Computed values

Compound & Space group & Case & Method & Remark & Result \\
\hline
Al2Ni3PdHf2 & P-4m2 & - & TM & - & electronic DOS in a window of about ±0.4 eV centered on the Fermi energy 0.635 states/eV per atom \\
Pt3PdCr & Cm & - & r2SCAN & - & electronic DOS in a window of about ±0.4 eV centered on the Fermi energy 1.144 states/eV per atom; spin polarization near E_F 36.39 %; Voigt–Reuss–Hill shear modulus 67.26 GPa; VRH-averaged elastic modulus E 182.8 GPa; maximum local spin moment 3.284 μB; mixing energy relative to CrPd4 and CrPt4 in the I4/m structure -16.44 meV/atom \\
NiHf4Si & P4/mcc & Al_{Ni}, 1 in 4 & SG4 & - & electronic DOS in a window of about ±0.4 eV centered on the Fermi energy 0.931 states/eV per atom \\
AuNb7 & P4/mmm & Vac_{Au}^×, 32-atom cell & r2SCAN & - & electronic DOS in a window of about ±0.4 eV centered on the Fermi energy 0.931 states/eV per atom \\
Ag5Pd2La4 & P-1 & - & PBEsol & - & electronic DOS in a window of about ±0.4 eV centered on the Fermi energy 0.680 states/eV per atom \\
Sn8CoCa2 & P4/mmm & Vac_{Sn}^× (site 2 of 3), 33-atom cell & vdW-DF3-opt1 & - & electronic DOS in a window of about ±0.4 eV centered on the Fermi energy 0.521 states/eV per atom \\
NiHf2 & I4/mcm & Cu_{Ni}, 25% Cu & HSE06 & doubtful: the average over energy may be far from the value at the Fermi level itself, and can even change the other way & electronic DOS in a window of about ±0.4 eV centered on the Fermi energy 0.687 states/eV per atom \\
Pd2ZrSi2 & Cmc21 & Vac_{Zr}^×, 30-atom cell & r2SCAN-L & - & electronic DOS in a window of about ±0.4 eV centered on the Fermi energy 0.439 states/eV per atom \\
Mn3Si & Fm-3m & Rh substituting for Si, 6.25% Rh & PBEsol & doubtful & electronic DOS in a window of about ±0.4 eV centered on the Fermi energy 0.976 states/eV per atom; spin polarization near E_F 58.59 %; total spin magnetic moment of the cell 17.24 μB; maximum local spin moment 2.219 μB \\
In4Bi5AgAu6 & Fmmm & - & r2SCAN & - & electronic DOS in a window of about ±0.4 eV centered on the Fermi energy 0.358 states/eV per atom \\
Au2Pd7Ta3 & I4/mmm & Vac_{Ta}^× (next to 12 Pd), 24-atom cell & BEEF-vdW & - & electronic DOS in a window of about ±0.4 eV centered on the Fermi energy 0.557 states/eV per atom \\
V2AlTiC4 & P-1 & Va_{Al}^×, 32-atom cell & PBEsol & - & electronic DOS in a window of about ±0.4 eV centered on the Fermi energy 0.318 states/eV per atom \\
Ni2TiHfSi2 & Pmn21 & - & PBEsol & - & electronic DOS in a window of about ±0.4 eV centered on the Fermi energy 0.480 states/eV per atom \\
Ta4FeP & P4/mcc & Pt substituting for Fe, 1 in 4 & r2SCAN & - & electronic DOS in a window of about ±0.4 eV centered on the Fermi energy 0.718 states/eV per atom \\
CsCl-type AlCo & - & - & MN12-SX & - & electronic DOS in a window of about ±0.4 eV centered on the Fermi energy 0.254 states/eV per atom \\
Cu3SrO4 & Pm-3n & - & HSE06 & - & electronic DOS in a window of about ±0.4 eV centered on the Fermi energy 0.322 states/eV per atom \\
MoTi2Ge6 & C222 & Hf_{Ti}, 1 in 8 & r2SCAN & - & electronic DOS in a window of about ±0.4 eV centered on the Fermi energy 0.335 states/eV per atom \\
CaF2-type CoSi2 & - & Mo_{Co}, 1 in 8 & LDA & - & electronic DOS in a window of about ±0.4 eV centered on the Fermi energy 0.286 states/eV per atom \\
GaInCo2Ir2Hf2 & P-4m2 & Pb_{In}, 1 in 4 & r2SCAN & - & electronic DOS in a window of about ±0.4 eV centered on the Fermi energy 0.299 states/eV per atom; spin polarization near E_F 71.94 %; total spin magnetic moment of the cell 9.122 μB; maximum local spin moment 1.387 μB \\
Al6Ga2N7P & P3m1 & Vac_{N}^× (site 6 of 7), 48-atom cell & HSE06 & - & electronic DOS in a window of about ±0.4 eV centered on the Fermi energy 0.081 states/eV per atom \\
Y4ZnAl3 & P4/mmm & Hf substituting for Y (next to 4 Al and 4 Zn), 12.5% Hf & PBEsol & - & electronic DOS in a window of about ±0.4 eV centered on the Fermi energy 0.515 states/eV per atom \\
BaMgAg & Pnma & - & r2SCAN+SOC & - & electronic DOS in a window of about ±0.4 eV centered on the Fermi energy 0.672 states/eV per atom \\
PdPt6Mg & Fm-3m & Pd_{Mg}^×, 32-atom cell & SG4 & - & electronic DOS in a window of about ±0.4 eV centered on the Fermi energy 1.152 states/eV per atom \\
Ir4YB4 & P42/n & S_{B}, 1 in 16 & SCAN+rVV10 & - & electronic DOS in a window of about ±0.4 eV centered on the Fermi energy 0.293 states/eV per atom \\